1. thiospinel CuTi₂S₄: r2SCAN relative change in magnetic moment per unit volumetric strain, (dM/M)/(dV/V) 3.55, bulk modulus B 100 GPa
2. ScFe₆Al₆ [#71]: r2SCAN relative change in magnetic moment per unit volumetric strain, (dM/M)/(dV/V) 1.40, bulk modulus B 128 GPa
3. Mn2Co3Ga [P-3m1]: r2SCAN relative change in magnetic moment per unit volumetric strain, (dM/M)/(dV/V) 0.85, bulk modulus B 176 GPa
4. Fe₂IrPt₉ [#123]: r2SCAN relative change in magnetic moment per unit volumetric strain, (dM/M)/(dV/V) 0.44, bulk modulus B 262 GPa
5. NiHfON [#11]: r2SCAN relative change in magnetic moment per unit volumetric strain, (dM/M)/(dV/V) 8.65, bulk modulus B 173 GPa
6. HfCoNi₂ [#123]: r2SCAN relative change in magnetic moment per unit volumetric strain, (dM/M)/(dV/V) 1.77, bulk modulus B 193 GPa
7. Ti5Ag [Cmmm]: r2SCAN relative change in magnetic moment per unit volumetric strain, (dM/M)/(dV/V) 1.14, bulk modulus B 113 GPa
8. Mn₂CrGeS₆ [#146]: r2SCAN relative change in magnetic moment per unit volumetric strain, (dM/M)/(dV/V) 0.61, bulk modulus B 83.1 GPa
9. Y₂MnCuC [#123]: r2SCAN relative change in magnetic moment per unit volumetric strain, (dM/M)/(dV/V) 0.81, bulk modulus B 92.0 GPa
10. MnHfN2 [I41/amd]: r2SCAN relative change in magnetic moment per unit volumetric strain, (dM/M)/(dV/V) 0.36, bulk modulus B 183 GPa
11. EuPtSn [#62]: r2SCAN relative change in magnetic moment per unit volumetric strain, (dM/M)/(dV/V) 0.04, bulk modulus B 87.4 GPa
12. MnFeGa₂ [#47]: r2SCAN relative change in magnetic moment per unit volumetric strain, (dM/M)/(dV/V) 0.72, bulk modulus B 120 GPa